an isolated pair of neutral Ba and Hf atoms (lowest electronic state found, relative to the separate atoms) was studied in scalar-relativistic ωB97M-V (remark: not checked against measurements), where its V(r = 0.4 Å) equals 8517.4 eV, its V(r = 0.45 Å) equals 5876.0 eV, its V(r = 0.5 Å) equals 4191.8 eV, its V(r = 0.6 Å) equals 2287.2 eV, its V(r = 0.7 Å) equals 1306.7 eV and its V(r = 0.8 Å) equals 775.7 eV.
Ti(CH3CH(CH3)O)2(NH3) adsorbed on N/Ti-terminated TiN(100) was studied in rev-vdW-DF2 (remark: this method missed its lab check), where its formation energy E_f with respect to solid titanium and gaseous CH4, H2O, NH3 and H2 equals -0.09 eV.